{"formula": "amorphous Al2O3 with 7.2 F atoms/nm²", "case": "surface Al atom (bonded to F and 3 O; 1.6 Å below the adsorbate-free surface's top heavy atom) beside intact adsorbed AlMe2Cl, coverage 0.90 per nm²", "xc": "r²SCAN+rVV10", "remark": "one small patch, and a learned potential made the glass; the surface is metastable, as it has a lower form; a bond of the surface opens", "aluminum–fluorine bond length [angstrom]": 1.65, "Al-O bond length (min) [angstrom]": 1.76, "longest Al-O bond distance [angstrom]": 1.85}